{"formula": "TiMo", "sg": "Cmm2", "xc": "PBEsol", "computed bandgap [eV]": 0.0}
{"formula": "Ra2TlTaO6", "sg": "Fm-3m", "xc": "HSE06", "computed bandgap [eV]": 3.7}
{"formula": "HfNb2Si2C5", "sg": "P3m1", "xc": "LDA", "computed bandgap [eV]": 0.0}
{"formula": "PbO2", "sg": "Pnnm", "case": "at 3 GPa", "observed": "PbO2 (β, P42/mnm) at ambient pressure: optical gap 1.7 eV", "xc": "HSE06", "computed bandgap [eV]": 0.4}
{"formula": "Ba6Sr2MgCa3", "sg": "Imm2", "case": "under uniaxial strain of +1.5% in the [100] direction", "xc": "r²SCAN", "computed bandgap [eV]": 0.0}
{"formula": "Ga2SSe2", "sg": "Cc", "xc": "LDA", "computed bandgap [eV]": 1.3}
{"formula": "ordered MoS1.2Se0.8", "sg": "Cm", "xc": "GFN1-xTB (tight binding)", "remark": "doubtful: it relaxed to a cell whose proportions differ from the given one's by over 8%", "computed bandgap [eV]": 1.0}
{"formula": "LaIBr2", "sg": "Cmc21", "case": "+1% uniaxial strain along [100]", "xc": "HISS", "computed bandgap [eV]": 4.0}
{"formula": "MgHfCu2", "sg": "P4/mmm", "xc": "HSE06", "computed bandgap [eV]": 0.0}
{"formula": "VP2", "sg": "C2/m", "case": "at the lattice parameters of WP2", "xc": "r²SCAN", "computed bandgap [eV]": 0.0}
{"formula": "Ag2GaBSSe3", "sg": "P1", "case": "+2% equibiaxial strain in (001)", "xc": "PBEsol", "computed bandgap [eV]": 1.1}
{"formula": "InGa2AlN2As2", "sg": "Pm", "case": "at 6 GPa", "xc": "HISS", "computed bandgap [eV]": 0.0}
{"formula": "B2NP", "sg": "Pmn21", "case": "at 3 GPa", "xc": "HSE06", "computed bandgap [eV]": 1.2}
{"formula": "α-Zn2V2O7", "sg": "C2/c", "case": "under uniaxial strain of -0.5% in the [001] direction", "xc": "PBEsol", "computed bandgap [eV]": 2.5}
{"formula": "ordered Mg0.5Cd0.5Te", "sg": "R3m", "xc": "r2SCAN+rVV10", "computed bandgap [eV]": 1.8}
{"formula": "GaSiO3", "sg": "P-31m", "xc": "LDA", "computed bandgap [eV]": 3.8}